Within r²SCAN ΔSCF, a Ga atom (neighbours O at 1.80, 1.83, 1.83 and 1.86 Å; nearest metal Ga at 3.00 Å) in amorphous-phase Ga2O3 (defect-free, quenched sample 8) (remark: not checked against measurements; a learned potential made the glass) is found to have a Ga 2p chemical shift in binding energy, referenced to the average of all Ga sites in the defect-free film of 0.11 eV. Within r²SCAN on HSE06 geometries, the Ta–N complex (Ta_Hf–N_i) in baddeleyite-type hafnia (charge +1, spin 1/2, about C1 symmetry, nucleus: O with 2 Hf at 2.07 Å and 1 Ta at 2.09 Å, 2.61 Å from the atom with the most spin) (remark: this charge is never the stable one; the sign means little, as η is near 1) is found to have an e²qQ/h for ¹⁷O of -1.35 MHz. Within r²SCAN, a Hf atom (bonded to 5 O at 2.03 to 2.17 Å and 1 F at 2.15 Å; bonded to the added F; 3.0 Å into the orthorhombic Hf0.5Zr0.5O2 from the electrode's outer plane that the polarization points towards) at interstitial F (2.4 Å into the orthorhombic Hf0.5Zr0.5O2 from the electrode's outer plane that the polarization points towards) in a stack of o-Hf0.5Zr0.5O2 layer with TiN(111) contacts on both sides and a surplus of 5.6 O atoms per nm² (remark: one small model of the interface; the oxide has a head-to-head domain wall) is found to have a ground-state net Bader charge on the hafnium atom of 2.49 e and an electron gain Δn at the core-hole site (bands within ~1 eV of E_F) of 0.53. the first intermediate in the aqueous oxidation of the Ge-Ge bond of Ge(OH)2-Ge on an edge of a ten-atom cage cut from germanium and capped with H, as on a (100) face (a cluster model of germanium) by peracetic acid (3 further explicit waters, etchant at 1 mol/L, multistep oxidation; at this point: adduct) was studied in ωB97M-V/SMD//B3LYP-D4, where its Wiberg index of the scissile Ge–Ge bond to the leaving group equals 0.90, its IAO net charge q(Ge) of the central atom equals 0.92 e and its q_IAO(leaving Ge) equals 0.01 e. The band of the bend of OH bonded to Si and Zn (one mode per cell) at the reacting site after the step Zn-O-H* + Hf(NMe2)4 → Zn-O-Hf(NMe2)3* + HNMe2 (earlier: ZnMe2 binds at O-H and loses Me as CH4, then H2O replaces the grafted group's Me with OH, releasing CH4) on α-cristobalite SiO2(101) with 4.9 single silanols per nm² (1.6 nm² cell) was studied in GGA-PBEsol (remark: not checked against measurements; the product may have lower forms), where its out-of-plane IR intensity per cell equals 13 km/mol. Sc(Me-amd)3 adsorbed on Al/Sc-terminated Al3Sc(111) precovered with 15.3 Al per nm² (2.03 nm² cell, Me-amd: N,N'-dimethylacetamidinate) was studied in r²SCAN+rVV10//rev-vdW-DF2 (remark: the same calculation in rev-vdW-DF2 missed its lab check on clean surfaces; the surface itself rearranges; the layer rearranges into a higher form than its reference, and a lower one may exist; it binds differently on the clean surface), where its ΔΔE_ads vs. clean surface (positive = weaker binding) equals -0.25 eV. Within r²SCAN on HSE06 geometries, a substitutional Zr impurity at the Y site (ZrY) in cubic yttria (charge 0, spin 1/2, on the Y site with 6 O at a mean 2.28 Å, about C3 symmetry, nucleus: Zr with 6 O at 2.17 to 2.25 Å, part of the defect and with the most spin) is found to have a spin density integrated over the atom's Voronoi cell of 0.450 electrons. Within HSE, the N–S complex (NC–SC) in cubic diamond (carbon) (charge 0, spin 1/2, about Cs symmetry, nucleus: C with 4 C at 1.51 to 1.55 Å, 3.95 Å from the atom with the most spin) (remark: this charge is never the stable one) is found to have a ¹³C hyperfine tensor eigenvalue with the smallest absolute value of 35.1 MHz, a ¹³C hyperfine principal value A_2 (intermediate in magnitude) of 35.2 MHz, a principal ¹³C hyperfine coupling constant of largest magnitude of 38.6 MHz and a core polarisation term of the ¹³C isotropic HFCC of -0.51 MHz. SiCl3N(CH3)2* dissociation to SiCl2N(CH3)2* and Cl* on NiSi(010) with mixed Ni/Si termination (indexed with b < a < c) was studied in r²SCAN+rVV10//rev-vdW-DF2 (remark: the same calculation in rev-vdW-DF2 missed its lab check), where its forward barrier E_a,fwd, referenced to the adsorbed reactant equals 0.07 eV and its E_TS relative to the gas-phase reactant equals -0.70 eV. an O vacancy near the a-Al2O3/monolayer-MoS2 interface (3.8 Å into the amorphous Al2O3 from interface 2, at a site bonded to 3 Al) was studied in TASK (remark: one site in one model; a nearby site is lower; a lower state of another sort isn't counted; not converged with the cell's size; a lower structure may be missing; the same calculation in HSE06 missed its lab check), where its effective correlation energy U for defect charge q = +1 equals 0.47 eV. the reaction HfI4* + SiCl3* → HfI3* + SiCl3I* on HfSi(210) with Si termination (axis convention b < c < a) was studied in harmonic transition-state theory on r²SCAN+rVV10//rev-vdW-DF2 (remark: the same calculation in rev-vdW-DF2 missed its lab check on barriers; an adsorbate has partly split; close to its periodic image, so may depend on the cell's size; the barrier may be too low, as DFT didn't follow the whole path; a much lower path may exist), where its lg(k_rev/s⁻¹) at 300 °C, site-normalised, unit coverages equals 5.3. Within binary-encounter-Bethe (BEB) theory on G0W0 levels//ωB97X-D3(BJ), gaseous MoF4(OH) (name: tetrafluoro(hydroxo)molybdenum) (remark: not checked against measurements) is found to have a total electron ionization cross section at 100 eV of 10.8 Å², a total electron ionization cross section at 200 eV of 9.84 Å², a total electron ionization cross section at 500 eV of 6.48 Å² and a total electron ionization cross section at 1000 eV of 4.12 Å². the SiF3-NHSi(NH2)3 + H3PO4 reaction in water (Si–N bond breaking, silicon nitride cluster model) (3 further explicit waters, etchant at 1 mol/L, a second alternative to the lowest path found, associative path) was studied in LC-ωPBE-D3(BJ)/SMD//B3LYP-D4 (remark: this method missed its lab check; ωB97M-V's Si-N barriers are far below those from measured etch rates), where its overall free-energy barrier ΔG‡ (25 °C, largest climb from the reactants or any earlier minimum) equals 39.4 kJ mol⁻¹. Within LAK + defect scattering theory, Cl at a vacancy of Al near Al on Zr's site in ZrAl in Cmcm (remark: not checked against measurements; may depend on the cell's size) is found to have a direction-averaged residual resistivity per atomic percent in the dilute limit of 56.3 μΩ cm per at.%. a single In adatom at a close-packed step of Mo(110) was studied in GGA-PBEsol (remark: the same calculation in r2SCAN+rVV10 missed its lab check on barriers), where its migration barrier on the upper terrace, by hopping equals 0.258 eV, its hop barrier for an adatom attached at the step's foot, moving along the step equals 0.291 eV, its downhill hopping barrier across the step, from the upper edge equals 0.607 eV, its Ehrlich–Schwoebel barrier for hopping (step-descent saddle energy minus terrace saddle energy) equals 0.452 eV, its interlayer diffusion barrier by the exchange (push-out) mechanism, from the upper step edge equals 1.139 eV and its step-edge (Ehrlich–Schwoebel) barrier for interlayer exchange, descent saddle minus terrace saddle equals 0.984 eV. The As–B complex (AsGe–BGe) in diamond-cubic germanium (at the measured lattice, charge 0, C3v symmetry, local vibrational mode: the 2nd highest of 2) was studied in HSE, where its harmonic wavenumber for a supercell of 64 lattice sites with single-k-point sampling equals 470 cm-1. SiHMe3 adsorbed on bare GaN(10-10) (coverage 1.01 per nm², reacted: split into SiC2H7 (on N) and CH3 (on Ga), 1 Si-C bond opened) was studied in rev-vdW-DF2//r²SCAN+rVV10 (remark: not checked against measurements; other products may be lower), where its reactive adsorption energy from the gas (negative if exothermic) equals -2.47 eV. The B–C complex (BSi–CN) in sinoite (disilicon dinitride oxide) (charge -1, spin 1/2, about C1 symmetry, nucleus: O with 2 Si at 1.62 to 1.64 Å, 2.8 Å from the atom with the most spin) was studied in PBEsol on HSE06 geometries, where its ¹⁷O isotropic hyperfine coupling constant equals -21.2 MHz, its ¹⁷O anisotropic HFCC A_aniso (A∥ = A_iso + 2A_aniso) equals -3.19 MHz, its e²qQ/h for ¹⁷O equals -4.98 MHz and its spin density integrated over the atom's Voronoi cell equals 0.024 electrons. Within r²SCAN, La diffusion via vacancies in W (tungsten) in Im-3m (on W's site, paired with a vacancy of W) is found to have a q_Bader(La) at the transition state of 0.56 e, a La magnetic moment at the saddle point of 0 μ_B, a relaxation volume at the saddle point of 4.2 Å^3 and a minimum La-W distance at the transition state of 2.76 angstrom. Within r²SCAN, Mo3Si in Pm-3n (Cr3Si-type structure, in tension along [110], other stresses relaxed) is found to have an ε_trans along [001] at ε_axial = +1% of -0.2 %, an ε_trans along [001] at ε_axial = +2.5% of -0.5 %, an ε_trans along [001] at ε_axial = +5% of -0.9 %, an ε_trans along [001] at ε_axial = +7.5% of -1.4 %, an ε_trans along [001] at ε_axial = +10% of -1.8 % and an ε_trans along [001] at ε_axial = +12.5% of -2.2 %. An O vacancy (charge 0; 5.7 Å into the amorphous SiO2 from the interface; nearest its centre are Si at 1.4 Å, Si at 1.4 Å and O at 2.3 Å) in a stack of amorphous SiO2 with an orthorhombic Hf0.5Zr0.5O2(100) overlayer was studied in PBEsol on HSE06 geometries (remark: atoms' shifts narrowly missed their lab check; one small model of the interface; the alloy is an ordered stand-in), where its initial-state contribution to the defect-induced Si 2p binding-energy shift ΔE_B, averaged over 2 atoms at a distance of 1.4 Å from the defect center equals -0.31 eV, its defect-induced O 1s BE shift without final-state effects (one atom 2.3 Å from the defect center, lower signed value of the 2 site types there) equals -0.07 eV, its defect-induced O 1s core-level binding energy shift (initial-state approximation, single atom at 2.3 Å from the defect centre, higher-valued of 2 groups there) equals 0.04 eV, its initial-state contribution to the defect-induced O 1s binding-energy shift ΔE_B, averaged over 2 atoms at a distance of 2.5 Å from the defect center equals -0.07 eV, its defect-induced initial-state O 1s core-level shift for one atom 2.6 Å from the defect center equals -0.18 eV and its defect-induced O 1s BE shift without final-state effects (one atom 2.7 Å from the defect center, lower signed value of the 2 site types there) equals -0.09 eV. the silylation channel of the gas-phase W(CH3)6 + Si2H6 reaction leading to W(SiH3)(CH3)5 + SiH3CH3 was studied in PW6B95-D3(BJ)//ωB97X-D3(BJ) (remark: not checked against measurements), where its enthalpy of reaction at 298 K equals -59.9 kJ mol⁻¹. Within r²SCAN, an O atom (bonded to 3 Ga; 3.27 Å from the defect) at interstitial H (charge +1; as a hydroxyl; nearest metals Ga at 2.4 Å, Ga at 2.4 Å, In at 2.8 Å, In at 2.9 Å and Ga at 3.0 Å) in a-InGaO (In:Ga = 1:1) (remark: not checked against measurements; a learned potential made the glass; includes a lasting rearrangement of the glass; without the cell's charged background, about 0.2 eV higher per unit of positive charge; with the core hole its sign may differ) is found to have an initial-state ΔBE(O 1s) vs. the O mean in the defect-free film of 0.18 eV and an initial-state oxygen 1s core-electron binding energy minus that of the same atom without the defect of 0.03 eV. Within HSE06 ΔSCF on r²SCAN geometries, the Al–C complex (AlZr–CO) in monoclinic zirconium dioxide in P2_1/c (charge +3, on the O site with 3 Zr at 2.05 to 2.16 Å, atom: O with 1 C at 1.27 Å and 2 Zr at 2.18 to 2.37 Å, 1.3 Å from the defect) (remark: such values missed their lab check) is found to have an oxygen 1s core-electron binding energy minus its value at the same site in the defect-free lattice of 3.48 eV and an O 1s binding energy minus its site-averaged value in the defect-free lattice of 3.23 eV.